DFT results

HISS gives hafnium-site lithium (Li(Hf)) in baddeleyite-type hafnia (M_tot = 3 μ_B at q = +2, M_tot = 2 μ_B at q = +1) (remark: the same atoms are lower as another defect; the spin is unsure; such values missed their lab check) a vertical emission energy if radiative (electron capture at charge +2) of 4.36 eV.